Simulation summary

| formula | case | theory | remark | highest harmonic wavenumber of the defect's atoms, with the host held [cm-1] | Bader charge of that O [e] |
|---|---|---|---|---|---|
| O_i in a-InGaZnO4 (quench rate 3 K/ps) | charge -2, as an oxide ion, with O bonded to Zn at 2.00 Å, In at 2.09 Å, In at 2.22 Å, Zn at 2.22 Å, Ga at 2.29 Å | DFT (r2SCAN) | a learned potential made the glass | 552 | -1.31 |